Computed values

Calculations on an O atom (neighbours Ga at 1.87 Å (which has 4 O), Zn at 1.97 Å (4 O), Zn at 2.04 Å (4 O), Zn at 2.16 Å (3 O); 2.62 Å from the defect) at an O vacancy holding two H (charge 0; as two H on metals; the missing O was bonded to 3 In and 1 Zn; nearest metals In at 1.8 Å, Zn at 2.0 Å, In at 2.2 Å, In at 2.6 Å and Ga at 3.5 Å) in a-InGaZnO4 with HSE06 on r2SCAN geometries (remark: such values missed their lab check; a learned potential made the glass; includes a lasting rearrangement of the glass) yield a quadrupole coupling C_Q of ¹⁷O of -3.17 MHz and a field-gradient asymmetry η of 0.76.